Calculated properties

We ran RPBE//r2SCAN+rVV10 on the etch step (*Ge)GeF3 + HF(g) + H2O(g) → *GeH + GeF4(g) + H2O(g) (HF breaking the last Ge-Ge back bond, with H2O as the proton's relay; once the site has reacted with 2 HF) on slab of Ge(111) whose top-layer atoms are each capped with one H (1.25 nm² supercell) (remark: not checked against measurements; a better way to the gas may need less; may include the relief of strain in an etched pit; other bonds change too; the product probably lies well above its usual form) and found that its ΔE for desorbing both volatile reaction products is -0.11 eV.
When the etch step *Zn + *OH + HF(g) + H2O(g) → *Zn-F + H2O(g) + H2O(g) (HF turning OH into H2O, with H2O as the proton's relay) on wurtzite ZnO(0001) carrying 5.6 bridging OH groups per nm² (1.08 nm² supercell) is calculated with r2SCAN+rVV10 (remark: not checked against measurements; a better way to the gas may need less; other bonds change too; the polar slab has an unscreened field), the ΔE for desorbing both volatile reaction products is 2.62 eV.